Simulation summary

With GGA-PBE, we obtain for hexagonal SnC [P63mc] a calculated band-gap energy of 1.3 eV. Calculations on rhombohedral Bi2PbSnO6 [R-3] with rSCAN yield a calculated band-gap energy of 2.0 eV.